Simulation summary

With PBEsol+DMFT, we obtain for a La-on-Y substitution (La_Y) in YVOSe2 (C2/m, No. 12) (sublattice concentration 1/6) a largest lasting moment of a d shell in the paramagnet of 2.187 μB and a largest instantaneous moment of a d shell of 2.550 μB.
Calculations on neutral Pt on the Co site (Pt_Co) (next to 8 Co and 4 Pt) in RhCo5Pt2 (I4/mmm, No. 139) (periodic cell with 32 atoms) with PBEsol+DMFT yield a largest lasting moment of a d shell in the paramagnet of 1.052 μB and a largest instantaneous moment of a d shell of 1.720 μB.
Calculations on a neutral vacancy on the Cr sublattice (V_Cr) in Ta5Cr (Cmmm, No. 65) (periodic cell with 24 atoms) with PBEsol+DMFT yield a largest lasting moment of a d shell in the paramagnet of 0.395 μB and a largest instantaneous moment of a d shell of 1.980 μB.
With PBEsol+DMFT, we obtain for a (100)-oriented surface of CaMnFeSi2 (I-4m2, No. 119) (thickness t = 7.7 Å) a largest lasting moment of a d shell in the paramagnet of 3.231 μB and a largest instantaneous moment of a d shell of 3.421 μB.
With PBEsol+DMFT, we obtain for a Br-on-S substitution (Br_S) (site 2 of 4) in MnSb2S4 (P-1, No. 2) (sublattice concentration 1/16) (remark: not the ground state) a largest lasting moment of a d shell in the paramagnet of 4.794 μB and a largest instantaneous moment of a d shell of 4.816 μB.
Calculations on a Zr-on-Ca substitution (Zr_Ca) in CaYNi2As2 (P-3m1, No. 164) (sublattice concentration 1/4) with PBEsol+DMFT yield a largest lasting moment of a d shell in the paramagnet of 0.043 μB and a largest instantaneous moment of a d shell of 0.953 μB.
With PBEsol+DMFT, we obtain for SrLaRu2Ge2 (P4mm, No. 99) a largest lasting moment of a d shell in the paramagnet of 0.060 μB and a largest instantaneous moment of a d shell of 1.458 μB.
Calculations on Mo2V2S5Se3 (Pm) with PBEsol+DMFT yield a largest lasting moment of a d shell in the paramagnet of 0.322 μB and a largest instantaneous moment of a d shell of 1.817 μB.
Calculations on Cu2Sb-type MnAlGe (P4/nmm, No. 129) with PBEsol+DMFT yield a largest lasting moment of a d shell in the paramagnet of 2.126 μB and a largest instantaneous moment of a d shell of 2.695 μB.
Calculations on cubic RbNiF3 (Pm-3m) with PBEsol+DMFT yield a largest lasting moment of a d shell in the paramagnet of 1.933 μB and a largest instantaneous moment of a d shell of 1.950 μB.
With PBEsol+DMFT, we obtain for a Pt-on-Au substitution (Pt_Au) in YRhAuAg (Pmmm, No. 47) (sublattice concentration 1/8) a largest lasting moment of a d shell in the paramagnet of 0.037 μB and a largest instantaneous moment of a d shell of 1.137 μB.
Calculations on a Si-on-Ga substitution (Si_Ga) (site 1 of 3) in FeGa (R-3m, No. 166) (sublattice concentration 1/13) with PBEsol+DMFT yield a largest lasting moment of a d shell in the paramagnet of 1.504 μB and a largest instantaneous moment of a d shell of 2.178 μB.
Calculations on a (110)-oriented surface of MoMnFeGa (F-43m, No. 216) (thickness t = 6.1 Å) with PBEsol+DMFT yield a largest lasting moment of a d shell in the paramagnet of 2.887 μB and a largest instantaneous moment of a d shell of 3.223 μB.
Calculations on MAX-phase V2GaC with PBEsol+DMFT yield a largest lasting moment of a d shell in the paramagnet of 0.123 μB and a largest instantaneous moment of a d shell of 1.793 μB.
With PBEsol+DMFT, we obtain for an Ir-on-Co substitution (Ir_Co) in CaCoNiGe2 (I-4m2, No. 119) (sublattice concentration 1/5) a largest lasting moment of a d shell in the paramagnet of 0.359 μB and a largest instantaneous moment of a d shell of 1.417 μB.
With PBEsol+DMFT, we obtain for a (010)-oriented surface of Fe4ZnGa (C2/m, No. 12) (thickness t = 4.0 Å) a largest lasting moment of a d shell in the paramagnet of 2.319 μB and a largest instantaneous moment of a d shell of 2.623 μB.